When the gas-phase dissociation NbMe → Nb + CH3 is calculated with B2GP-PLYP-D3(BJ)//ωB97X-D3(BJ) (remark: not checked against measurements), the bond dissociation energy (BDE) at 0 K is 2.55 eV.
We ran B2GP-PLYP-D3(BJ)//ωB97X-D3(BJ) on the reaction BH2(PH3)(g) → BH(PH3)(g) + H(g) (remark: not checked against measurements) and found that its bond dissociation energy (BDE) at 0 K is 4.16 eV.
When the reaction SiI3(g) → SiI2(g) + I(g) is calculated with PBE0-D3(BJ)//ωB97X-D3(BJ) (remark: not checked against measurements), the bond dissociation energy (BDE) at 0 K is 1.77 eV.
When the reaction GeCl2Br2(g) → GeClBr2(g) + Cl(g) is calculated with CCSD(T)//ωB97X-D3(BJ) (remark: not checked against measurements), the bond dissociation energy (BDE) at 0 K is 3.73 eV.
We ran PBE0-D3(BJ)//ωB97X-D3(BJ) on the gas-phase dissociation SiI(OMe)2 → Si(OMe)2 + I (remark: not checked against measurements) and found that its bond dissociation energy (BDE) at 0 K is 1.54 eV.
When the gas-phase dissociation ZnEt2(py) → ZnEt2 + pyridine (py: pyridine) is calculated with r2SCAN-D4//ωB97X-D3(BJ) (remark: not checked against measurements), the bond dissociation energy (BDE) at 0 K is 0.43 eV.
We ran CCSD(T)//ωB97X-D3(BJ) on the gas-phase dissociation AlH2(NMe2) → AlH(NMe2) + H (remark: not checked against measurements) and found that its bond dissociation energy (BDE) at 0 K is 3.65 eV.
When the gas-phase dissociation IrCp(CO)(PF3) → IrCp(PF3) + CO is calculated with r2SCAN-D4//ωB97X-D3(BJ) (remark: not checked against measurements; a ground state's spin is unsure), the bond dissociation energy (BDE) at 0 K is 3.24 eV.
We ran B2GP-PLYP-D3(BJ)//ωB97X-D3(BJ) on gas-phase CBr homolysis to C and Br (remark: not checked against measurements) and found that its bond dissociation energy (BDE) at 0 K is 3.28 eV.
We ran r2SCAN-D4//ωB97X-D3(BJ) on the gas-phase dissociation Ti(NMe2)(OH)2 → Ti(OH)2 + NMe2 (remark: not checked against measurements) and found that its bond dissociation energy (BDE) at 0 K is 3.50 eV.
When the dissociation of gaseous Ni(CO)2(NH3) into Ni(CO)(NH3) and CO is calculated with B2GP-PLYP-D3(BJ)//ωB97X-D3(BJ) (remark: not checked against measurements), the bond dissociation energy (BDE) at 0 K is 1.39 eV.
When the gas-phase dissociation Hf(NEtMe)2 → Hf(NEtMe) + NEtMe is calculated with r2SCAN-D4//ωB97X-D3(BJ) (remark: not checked against measurements), the bond dissociation energy (BDE) at 0 K is 3.54 eV.
We ran r2SCAN-D4//ωB97X-D3(BJ) on the gas-phase dissociation Sb2 → Sb + Sb (parent molecule: diantimony) (remark: not checked against measurements) and found that its bond dissociation energy (BDE) at 0 K is 2.74 eV.
When the gas-phase dissociation Si(iPr)Cl3 → Si(iPr)Cl2 + Cl is calculated with r2SCAN-D4//ωB97X-D3(BJ) (remark: not checked against measurements), the bond dissociation energy (BDE) at 0 K is 4.68 eV.
When the gas-phase dissociation HfH(NMe2)2 → HfH(NMe2) + NMe2 is calculated with B2GP-PLYP-D3(BJ)//ωB97X-D3(BJ) (remark: not checked against measurements; the spin-orbit correction may lower a closed shell slightly too much), the bond dissociation energy (BDE) at 0 K is 4.08 eV.
We ran PBE0-D3(BJ)//ωB97X-D3(BJ) on the gas-phase dissociation Ti(CF3)(OMe)3 → Ti(CF3)(OMe)2 + OCH3 (remark: not checked against measurements) and found that its bond dissociation energy (BDE) at 0 K is 4.02 eV.
We ran B2GP-PLYP-D3(BJ)//ωB97X-D3(BJ) on the gas-phase dissociation AsH2(NHtBu) → AsH2 + NHtBu (remark: not checked against measurements) and found that its bond dissociation energy (BDE) at 0 K is 2.52 eV.
We ran ωB97M-V//ωB97X-D3(BJ) on vapor-phase W(NH3) splitting into one tungsten atom and NH3 (remark: not checked against measurements; a ground state's spin is unsure) and found that its bond dissociation energy (BDE) at 0 K is 1.18 eV.
We ran PBE0-D3(BJ)//ωB97X-D3(BJ) on the gas-phase dissociation W(OMe) → W + OCH3 (remark: not checked against measurements; includes a large, rough spin-orbit shift; a ground state's spin is unsure) and found that its bond dissociation energy (BDE) at 0 K is 3.54 eV.
We ran B2GP-PLYP-D3(BJ)//ωB97X-D3(BJ) on the reaction WO2H(g) → W(O)H(g) + O(g) (remark: not checked against measurements) and found that its bond dissociation energy (BDE) at 0 K is 7.57 eV.
When the dissociation of gaseous ZnH(NiPr2) into ZnH and NiPr2 is calculated with ωB97M-V//ωB97X-D3(BJ) (remark: not checked against measurements), the bond dissociation energy (BDE) at 0 K is 3.09 eV.
We ran B2GP-PLYP-D3(BJ)//ωB97X-D3(BJ) on the gas-phase dissociation MoCpH → MoH + Cp (remark: not checked against measurements; a ground state's spin is unsure) and found that its bond dissociation energy (BDE) at 0 K is 3.34 eV.
We ran PBE0-D3(BJ)//ωB97X-D3(BJ) on the reaction SiFBr(g) → SiBr(g) + F(g) (remark: not checked against measurements) and found that its bond dissociation energy (BDE) at 0 K is 6.05 eV.
When the gas-phase dissociation ScCl3(OH2) → ScCl2(OH2) + Cl is calculated with CCSD(T)//ωB97X-D3(BJ) (remark: not checked against measurements), the bond dissociation energy (BDE) at 0 K is 5.38 eV.